According to r²SCAN+U, NiMoO3 (space group Pm, No. 6) has a theoretical density of 6.24 g/cm³, an energy relative to competing phases of 84 meV per atom and a D(E_F) of 0.07 per eV per atom. At the r²SCAN level, Hf2TaWTc3Zn (space group P4mm) shows a theoretical density of 13.63 g/cm³, an energy relative to competing phases of 68 meV per atom, a cohesive energy of the solid of 6.48 eV atom⁻¹ and a D(E_F) of 0.33 per eV per atom. At the r²SCAN level, LiCaAs (space group Pnma, No. 62) shows a theoretical density of 3.30 g/cm³, an energy relative to competing phases of -81 meV per atom and a cohesive energy of the solid of 3.41 eV atom⁻¹. According to r²SCAN+U, Ba3Ni2SeO9 (space group P3m1, No. 156) has a volume of 13.3 Å³ per atom. According to HSE, CN2S2Cl2 (space group P21/m, No. 11) has a theoretical E_g^dir of 2.07 eV. According to r²SCAN, Ir2PdGe (space group P21/m, No. 11) has a volume of 14.8 Å³ per atom. At the r²SCAN+rVV10 level, MgTe (space group Pnnm, No. 58) shows a theoretical density of 3.74 g/cm³ and a cohesive energy of the solid of 3.15 eV atom⁻¹. In experiments on MgTe (phase not stated), the cohesive energy is 571 kJ/mol (heats of formation). In experiments on MgTe (wurtzite, P63mc), the density is 3.85 g/cm³. At the r²SCAN level, Mn2TaSi (space group Fm-3m, No. 225) shows a volume of 12.4 Å³ per atom.